First-principles data

## Zn2TiHf3 (P4mm)
r²SCAN results
hafnium 5d occupation number per atom: 3.3
centroid of the occupied Hf 5d PDOS (EF = 0): -1.80 eV
titanium 3d occupation number per atom: 3.0
centroid of the occupied Ti 3d PDOS (EF = 0): -1.36 eV
zinc 3d occupation number per atom: 9.9
centroid of the occupied Zn 3d PDOS (EF = 0): -7.37 eV

## ULiRb2S4 (P2/m)
r2SCAN+rVV10 results
n-type DOS effective mass: 15 m0
CB effective density of states at 300 K: 1.4e+21 per cm³
energy separation to the next conduction band of the same spin: 0.00 eV
effective hole mass for density of states calculations: 29 m0
effective density of states for holes at T = 300 K: 3.9e+21 per cm³
valence-band separation Ev1 − Ev2 within the VBM spin channel: 0.27 eV